DFT results

Σ3 (111̄)/(1̄1̄5)[11̄0] ATGB in fcc Ir by GGA-PBEsol (remark: the same calculation in r2SCAN missed its lab check) → γ_GB 1.654 J m-2